First-principles data

## a shorted capacitor of polar (Pca21) HfO2 (001) between W(110) electrodes, 8 cation planes thick, bcc W strained to fit the film, abrupt single-domain model, polarization counted from cubic fluorite, with 1/2 O added for each outermost cation at its top interface, polarized away from the top interface
PBEsol with a finer k-mesh on r2SCAN+rVV10 geometries results
remark: not checked against measurements; includes any change in the interface's reconstruction
uncorrected reaction energy for adding oxygen to the stoichiometric interface from O2 at 0 K: -3.91 eV per O added